DFT results

r²SCAN+rVV10 predicts that C₅H₁₁NO₂ [P2₁/c] has a ΔEf of -0.41 eV per atom.

DFT-HSE06 gives LiEuTiO4 [Pbcm] a calculated minimum direct energy gap of 3.07 eV.

DFT-r2SCAN gives Sr2MgNi4Ge3 [P-4m2] a bulk modulus of 88 GPa.

r²SCAN+U gives Sr3LaMn2W2O12 [P1] a lanthanum 5d occupation number per atom of 1.1, a normalized first moment of the occupied La 5d projected density of states about the VBM of -4.81 eV, a lanthanum 4f occupation number per atom of 0.2, a normalized first moment of the occupied La 4f projected density of states about the VBM of -3.75 eV, a manganese 3d occupation number per atom of 5.2 and a normalized first moment of the occupied Mn 3d projected density of states about the VBM of -3.18 eV.